Computed values

PET-OMat-S (machine-learned potential) gives the (010) surface of Pb4SnS4Se (Cm) (6.3 Å film) an E_surf of 0.42 J/m^2.
PET-MAD-S 1.6 (machine-learned potential) predicts that the (101) surface of Cu2ZnI4 (I-42m) (10.6 Å film) has an E_surf of 0.14 J/m^2.
DFT-PBEsol predicts that the (100) surface of PdAu2In (I-4m2) (6.2 Å film) has an E_surf of 1.19 J/m^2.
DFT (r2SCAN) predicts that the (110) facet of tetragonal TiVMoCo (#99) (slab thickness = 10.6 Å) has an E_surf of 2.43 J/m^2.
EAM (force field) gives the (100) facet of tetragonal Ta4Co5 (#139) (slab thickness = 12.0 Å) an E_surf of 2.27 J/m^2.
DFT (r2SCAN) gives the (11-20) facet of rhombohedral La2PtPd (#166) (slab thickness = 8.4 Å) an E_surf of 1.03 J/m^2.
hybrid DFT (HSE06) predicts that the (110) facet of monoclinic Mg3MoN4 (#12) (slab thickness = 11.2 Å) has an E_surf of 1.81 J/m^2.
hybrid DFT (HSE06) predicts that the (010) facet of orthorhombic AgCu5 (#65) (slab thickness = 10.9 Å) (remark: doubtful: it includes the strain energy of another functional's geometry) has an E_surf of 1.40 J/m^2.
DFT-PBEsol predicts that the (001) surface of TiSiGe (P2/c) (8.4 Å film) has an E_surf of 1.98 J/m^2.
hybrid DFT (HSE06) gives the (010) surface of MgPb2SSe2 (Imm2) (11.8 Å film) an E_surf of 0.10 J/m^2.
DFT (r2SCAN) predicts that the (101) surface of Pd5Ni (P4/mmm) (7.9 Å film) has an E_surf of 1.80 J/m^2.
DFT-PBEsol predicts that the (110) surface of Ag2In3Sn2 (C2/m) (8.4 Å film) (remark: doubtful: the cells may differ in a second way, such as a distortion that only some of them made, so their differences needn't come from the stated change) has an E_surf of 0.47 J/m^2.
DFT-PBEsol gives the (110) surface of YPdGe2 (P21/m) (8.6 Å film) an E_surf of 1.05 J/m^2.
vdW-DF2 predicts that the (11-20) facet of rhombohedral BeHgZn2S4 (#160) (slab thickness = 3.8 Å) (remark: doubtful: it includes the strain energy of another functional's geometry) has an E_surf of 0.22 J/m^2.
r2SCAN+rVV10 predicts that the (100) surface of ZrNbN (P4/nmm) (9.9 Å film) has an E_surf of 2.62 J/m^2.
HISS predicts that the (110) surface of Y5ScCu4 (P4/mmm) (7.3 Å film) (remark: doubtful: it includes the strain energy of another functional's geometry) has an E_surf of 1.15 J/m^2.
PET-MAD-S 1.6 (machine-learned potential) predicts that the (11-20) surface of Li4SrBi2 (R-3m) (4.8 Å film) has an E_surf of 0.57 J/m^2.
PET-OMat-S (machine-learned potential) gives the (110) facet of tetragonal NbVCo2 (#123) (slab thickness = 5.9 Å) an E_surf of 2.28 J/m^2.
r2SCAN+D3(BJ) gives the (100) facet of orthorhombic La3Zn2Ga (#65) (slab thickness = 10.5 Å) an E_surf of 0.97 J/m^2.
HISS predicts that the (010) facet of orthorhombic Sc2ZrCoCu2Al3 (#38) (slab thickness = 11.3 Å) (remark: doubtful: it includes the strain energy of another functional's geometry) has an E_surf of 1.54 J/m^2.
SOGGA gives the (11-20) facet of hexagonal BaMgCu2 (#194) (slab thickness = 9.0 Å) (remark: doubtful: it includes the strain energy of another functional's geometry) an E_surf of 0.78 J/m^2.
DFT (LDA) gives the (010) facet of monoclinic PdGa3Sn (#11) (slab thickness = 5.8 Å) (remark: doubtful: it includes the strain energy of another functional's geometry) an E_surf of 0.93 J/m^2.
SCAN+rVV10 predicts that the (111) surface of Ra2Sn (Fm-3m) (4.9 Å film) has an E_surf of 0.34 J/m^2.
r2SCAN-L gives the (101) facet of tetragonal MgSc5Ir4 (#123) (slab thickness = 12.3 Å) (remark: doubtful: it includes the strain energy of another functional's geometry) an E_surf of 1.97 J/m^2.
hybrid DFT (HSE06) gives the (110) facet of tetragonal V4W3Cr (#123) (slab thickness = 4.3 Å) (remark: doubtful: it includes the strain energy of another functional's geometry) an E_surf of 3.31 J/m^2.
DFT (LDA) gives the (11-20) surface of RuRhCoAl (P3m1) (4.1 Å film) (remark: doubtful: it includes the strain energy of another functional's geometry) an E_surf of 2.72 J/m^2.
DFT-PBEsol gives the (111) facet of cubic YbTl3 (#221) (slab thickness = 5.4 Å) an E_surf of 0.51 J/m^2.
DFT-PBEsol gives the (010) facet of orthorhombic Au4Al (#65) (slab thickness = 19.5 Å) an E_surf of 1.13 J/m^2.
DFT-PBEsol gives the (010) facet of monoclinic Si5CGe4 (#8) (slab thickness = 5.6 Å) an E_surf of 1.17 J/m^2.
DFT (LDA) predicts that the (100) facet of tetragonal ScAsTe (#129) (slab thickness = 9.7 Å) (remark: doubtful: it includes the strain energy of another functional's geometry) has an E_surf of 1.11 J/m^2.
HISS predicts that the (110) facet of monoclinic Au8Ga2Sb (#12) (slab thickness = 11.2 Å) (remark: doubtful: it includes the strain energy of another functional's geometry) has an E_surf of 0.57 J/m^2.
DFT-PBEsol predicts that the (11-20) facet of rhombohedral Pt2NiSi4 (#166) (slab thickness = 9.4 Å) has an E_surf of 1.48 J/m^2.